Simulation summary

With RPBE//r²SCAN+rVV10, we obtain for the reaction H(g) + Cl* → HCl(g) (abstraction by a radical) at a surface Si atom on Cl-covered Si(001)-2×1, strained by +1.5% in its plane (2.44 nm² cell) (remark: r2SCAN+rVV10 missed its lab check on barriers) a forward reaction barrier from the adsorbed state of 0.21 eV, an energy of the transition state above the separated reactants of 0.25 eV, a reverse activation energy from the adsorbed products of 0.91 eV and an overall energy barrier including desorption (largest rise from any state to a later one) of 0.25 eV. With ωB97M-V//r²SCAN+rVV10, we obtain for the reaction O-H* + SiMe2(NMe2)2 → O-SiMe2(NMe2)* + HNMe2 (SiMe2(NMe2)2 = bis(dimethylamino)dimethylsilane) on amorphous SiO₂ film surface with an areal OH density of 4.1/nm² (1.45 nm² cell) (remark: r2SCAN+rVV10 missed its lab check on barriers; one patch of a glass that a learned potential made; the slab has a lower form) a transition-state energy relative to the adsorbed state of 0.35 eV and a saddle-point energy relative to the isolated reactants of -0.86 eV. Calculations on the reaction Si-O + HCl → Si-Cl + H-O of one molecule with one Si-O bond in SiO₂ (amorphous, Si:OH = 6:1, model formula Si₃₆O₇₅H₆) (mean over 3 typical bonds) with PBE0-D3(BJ) on r²SCAN+rVV10 geometries (remark: barely checked against measurements; the glass is a bond-switching model; probably about 0.2 eV too low, to judge by coupled cluster on molecules; at some sites the attacked bond doesn't fully break) yield an activation energy E_a from the lowest-energy pre-reaction state at the bond of 1.86 eV. Calculations on the reaction Mo(cht)(CO)3 → C10H7MoO3* + H* (by C-H scission, with the H going to the surface's N; Mo(cht)(CO)3 = tricarbonyl(cycloheptatriene)molybdenum) on clean TiN(100) surface (1.16 nm² cell) with rev-vdW-DF2//r²SCAN+rVV10 (remark: r2SCAN+rVV10 missed its lab check on barriers; the adsorbed molecule has a nearly broken bond) yield a transition-state energy relative to the adsorbed state of 1.80 eV.